Simulation summary

optB88-vdW//rev-vdW-DF2 predicts that Zn-precovered Ru(0001) (15.7 Zn per nm²) with adsorbed ZnCl2 (1.02 nm² cell) (remark: the same calculation in rev-vdW-DF2 missed its lab check on clean surfaces) has a chemisorption or physisorption energy (negative if bound) of -0.99 eV.

rev-vdW-DF2 predicts that B-precovered Mo(110) (23.2 B per nm²) with adsorbed CH3C(CH2)CH3 (1.12 nm² cell) (remark: this method missed its lab check on clean surfaces) has a chemisorption or physisorption energy (negative if bound) of -1.57 eV and a ΔE_ads relative to the clean surface (positive = weaker adsorption) of 0.03 eV.